First-principles data

Task: estimate the optB88-vdW//r2SCAN+rVV10 result for the reaction SiH2Cl2 → SiH2Cl* + Cl* on bare Ge(100), with buckled dimers (p(2×2)) (1.28 nm² cell) (remark: r2SCAN+rVV10 missed its lab check on barriers; a lower path may exist).
Answer: activation energy E_a referenced to the adsorbed state 0.35 eV and transition-state energy relative to the separated reactants -0.14 eV

Q: What does r²SCAN give for a Zn atom (bonded to 3 O; to 4 O without the defect; 2.26 Å from the defect) at an O vacancy (charge 0; the missing O was bonded to 1 In and 3 Zn; nearest metals Zn at 1.6 Å, In at 1.6 Å, Zn at 2.3 Å, Zn at 3.0 Å and Zn at 3.1 Å) in amorphous InGaZnO4 of low density (4.75 g/cm³) (remark: not checked against measurements; a learned potential made the glass; includes a lasting rearrangement of the glass; with the core hole its sign may differ)?
A: The initial-state contribution to the Zn 1s binding energy shift from the average over Zn atoms in the defect-free film is 1.05 eV and the initial-state Zn 1s core-level binding energy shift relative to the same atom in the defect-free structure is 0.83 eV.

Task: estimate the r2SCAN + T-matrix and Boltzmann transport result for Y_Si in 4H-carborundum (4H polytype, quasi-cubic (k) Si site, charge -1, no free-carrier scattering, 1e20 defects/cm³, averaged over directions) (remark: this method missed its lab check on dopants that give free carriers).
Answer: κ_L (300 K, defect mass perturbation only) 201 W/m-K

Task: estimate the B2GP-PLYP-D3(BJ)//ωB97X-D3(BJ) result for the reaction POBr₃(g) + e⁻ → POBr₂⁺(g) + Br(g) + 2e⁻ (remark: not checked against measurements).
Answer: 0 K thermochemical threshold energy 11.37 eV

Task: estimate the r2SCAN with HSE06 band edges result for Al_Ga in β-gallia (on the 4i site with 4 O neighbours at a mean 1.85 Å, with the pure elements as reservoirs) (remark: not checked against measurements).
Answer: defect formation energy at mid-gap -2.90 eV and equilibrium charge state for a mid-gap Fermi level 0.00 e

Q: What does r2SCAN molecular dynamics give for one impact of a neutral 25 eV He atom on clean (100) surface of tungsten (incident along the normal, on a line that passes 1.27 Å from W at the top and 1.01 Å from W 1.5 Å below the top, slab at 0 K, depths below the host's highest atom, negative above it) (remark: one trajectory, not a mean)?
A: The nearest-neighbor distance d_NN of the projectile at 0.4 fs is 3.51 angstrom, the nearest-neighbor distance d_NN of the projectile at 2.2 fs is 2.91 angstrom, the nearest-neighbor distance d_NN of the projectile at 4.1 fs is 2.35 angstrom, the nearest-neighbor distance d_NN of the projectile at 6 fs is 1.83 angstrom, the nearest-neighbor distance d_NN of the projectile at 8 fs is 1.45 angstrom and the nearest-neighbor distance d_NN of the projectile at 10.1 fs is 1.39 angstrom.

Q: What does transition-state theory on r2SCAN+rVV10 give for the reaction [C2H2N3]H* + MoCl5 → [C2H2N3]MoCl4* + HCl at a full inhibitor layer of 1,2,4-triazole (bound by triazole + OH* → C2H2N3* + H2O; 2.7 per nm²), less one molecule per cell, on OH-terminated amorphous Al₂O₃ (7.2 OH nm⁻²) (1.11 nm² cell, gas at 10 Pa) (remark: not checked against measurements; an unconfirmed saddle; one patch of a glass that a learned potential made; the slab has a lower form; with estimated vibrations)?
A: The log10 of net reaction events per site per second at 250 °C, disregarding competing reactions is -16.5, the log10 of net reaction events per site per second at 400 °C, disregarding competing reactions is -11.0 and the log10 of net reaction events per site per second at 550 °C, disregarding competing reactions is -9.2.

Task: estimate the ωB97X-D3(BJ) result for gaseous SnFCl (name: chlorofluorotin).
Answer: internuclear separation R(Sn–F) 1.936 angstrom, internuclear separation R(Sn–Cl) 2.346 angstrom and Cl–Sn–F angle 96 degrees

Task: estimate the optB88-vdW on rev-vdW-DF2 geometries result for an ordered monolayer of the alkyne C14H26 (Si-H* + R-C≡CH → Si-CH=CHR*, R = dodecyl) on Si(111), with one H on each top Si atom (5.21 molecules per nm², 2 per cell) (remark: not checked against measurements).
Answer: grafting energy per molecule from the vapour onto the ungrafted surface (favourable when negative) -2.85 eV

Task: estimate the HSE result for a Ge dangling bond (back-bonds to two Ge and one Si) near the interface of SiO₂ on strain-relaxed Si₀.₂₅Ge₀.₇₅(001) (0.5 Å into the Si0.25Ge0.75 from interface 2, total charge 0, reaction: Ge• + H2 → Ge-H + H) (remark: one path at one site in one model; the released atom ends up bonded, not free; more than one step, with one saddle converged; this method missed its lab check).
Answer: activation barrier in the forward direction 1.44 eV

Q: What does HSE06+rVV10 on r2SCAN+rVV10 geometries give for one Pt atom on free-standing monolayer 1H-MoTe2 with two Te vacancies, one in each face and as close as they can be (remark: not checked against measurements; leaving the opening costs more)?
A: The barrier to cross the sheet from its most stable binding site is 0.91 eV.

Q: What does r2SCAN+rVV10 on rescaled rev-vdW-DF2 geometries give for S_Al in RuAl(100) (Al-terminated, top-plane site) (remark: the same calculation in rev-vdW-DF2 missed its lab check on pure metals)?
A: The formation energy of substitutional S on the Al site relative to H₂S(g) − H₂(g) and Al(s) is 0.10 eV and the segregation energy relative to the equivalent site 5.8 Å below the surface (negative if this site is favored) is -1.42 eV.